DFT results

Within r2SCAN, La₂Pt₂O₅ in P4₂/m, no. 84 is found to have a modulus of rigidity (G) of 58 GPa and a Young's modulus of 155 GPa. Within HSE06+D3, TlIn2GaO4(OH)4 in P21 is found to have a calculated bandgap of 2.94 eV.